Computed values

When a Bi-for-Sr substitution in orthorhombic strontium zirconium oxide (Pnma, No. 62) (on 1 of 8 sublattice sites) is calculated with EV93, the theoretical maximum gap around the Fermi energy is 2.549 eV and the theoretical E_LUMO − E_HOMO is 1.146 eV. We ran AM05 on a Cl-for-S substitution in Cd4STe3 (Pmm2, No. 25) (on 1 of 4 sublattice sites) and found that its theoretical maximum gap around the Fermi energy is 0.445 eV and its theoretical E_LUMO − E_HOMO is 0.000 eV. When a neutral O vacancy in manganese monoxide (MnO) (R-3m, No. 166) (-3.6% biaxial strain in the (0001) plane, 28-atom supercell) is calculated with DFT-PBEsol, the theoretical maximum gap around the Fermi energy is 0.431 eV and the theoretical E_LUMO − E_HOMO is 0.431 eV. In the lab, undoped MnO (Fm-3m) shows a band gap of 3.6 eV (298 K). We ran DFT-HSE06 on a neutral In vacancy (site 3 of 5) in In5GaN6 (Cm, No. 8) (36-atom supercell) and found that its theoretical maximum gap around the Fermi energy is 0.696 eV, its theoretical E_LUMO − E_HOMO is 0.696 eV, its total spin magnetic moment of the cell is 3 μB and its largest atomic spin magnetic moment is 0.738 μB. When Ga substituting for In (site 1 of 5) in In5AlP5As (Pm) (1 in 20) is calculated with DFT-HSE06, the theoretical maximum gap around the Fermi energy is 1.454 eV and the theoretical E_LUMO − E_HOMO is 1.454 eV. When a P-for-C substitution in thallium tetracyanoborate (TlBC4N4) (C2/c, No. 15) (on 1 of 16 sublattice sites) is calculated with DFT-HSE06, the theoretical maximum gap around the Fermi energy is 2.346 eV, the theoretical E_LUMO − E_HOMO is 2.346 eV, the total spin magnetic moment of the cell is 1 μB and the largest atomic spin magnetic moment is 0.420 μB. When a C-for-N substitution (site 3 of 4) in In4Al3N7 (I-4m2, No. 119) (7.14% C substitution) is calculated with DFT-r2SCAN, the theoretical maximum gap around the Fermi energy is 0.729 eV and the theoretical E_LUMO − E_HOMO is 0.000 eV. We ran M06-SX on Ga4GeSiO10 (P-1, No. 2) and found that its theoretical maximum gap around the Fermi energy is 5.453 eV and its theoretical E_LUMO − E_HOMO is 5.453 eV.